Compound & Case & Theory & Remark & Stable charge with the Fermi level at the VBM of Si [e] & Stable charge with the Fermi level at the CBM of Si [e] \\
\hline
near-interface Si dangling bond with two O and one Si back-bonds at SiO$_{2}$ on Si(110) & 1.4 Å into the amorphous SiO2 from interface 1 & TASK & one site in one model; shallow levels aren't counted & 1 & 0.00 \\